DFT results

A freestanding 1.22 nm thick membrane with (101) surface orientation, made of Al₃Zr in I4/mmm, tetragonal (D023 structure, 25 atomic layers, both faces Al-terminated and cut 0.49 Å above the next Al layer, 300 K, current along [010], by projection on atomic spheres) was studied in DFT-r2SCAN, where its fraction of the ballistic conductance carried by layer 1 from the top (Al) equals 4.0 %, its fraction of the ballistic conductance carried by layer 2 from the top (Al) equals 2.7 %, its fraction of the ballistic conductance carried by layer 3 from the top (Al) equals 2.0 %, its fraction of the ballistic conductance carried by layer 4 from the top (Zr) equals 12.9 %, its fraction of the ballistic conductance carried by layer 5 from the top (Al) equals 1.6 % and its fraction of the ballistic conductance carried by layer 6 from the top (Zr) equals 11.1 %.

Within DFT-r2SCAN, a freestanding 3.09 nm thick membrane with (010) surface orientation, made of TiSi₂ in Fddd, orthorhombic (with a the shortest axis and c the longest, 45 atomic layers, both faces Si-terminated and cut 0.72 Å above the next Ti layer, 300 K, current along [100], by projection on atomic spheres) is found to have a fraction of the ballistic conductance carried by layer 25 from the top (Si) of 0.5 %, a fraction of the ballistic conductance carried by layer 26 from the top (Ti) of 5.1 %, a fraction of the ballistic conductance carried by layer 27 from the top (Si) of 0.6 %, a fraction of the ballistic conductance carried by layer 28 from the top (Si) of 0.6 %, a fraction of the ballistic conductance carried by layer 29 from the top (Ti) of 5.1 % and a fraction of the ballistic conductance carried by layer 30 from the top (Si) of 0.5 %.

Within DFT-r2SCAN, a freestanding 0.75 nm thick membrane with (101) surface orientation, made of CuAl₂ in I4/mcm, tetragonal (12 atomic layers, both faces Al-terminated and cut 0.34 Å above the next Cu layer, with 4.3 N atoms/nm² adsorbed in an ordered layer on the top face, 300 K, current along [1-1-1], by projection on atomic spheres) (remark: partly reconstructed from the ideal cut) is found to have a relative contribution of adsorbed nitrogen to the ballistic conductance of 6.2 %, a fraction of the ballistic conductance carried by layer 1 from the top (Al) of 2.8 %, a fraction of the ballistic conductance carried by layer 2 from the top (Cu) of 10.1 %, a fraction of the ballistic conductance carried by layer 3 from the top (Al) of 3.6 %, a fraction of the ballistic conductance carried by layer 4 from the top (Al) of 4.6 % and a fraction of the ballistic conductance carried by layer 5 from the top (Cu) of 14.5 %.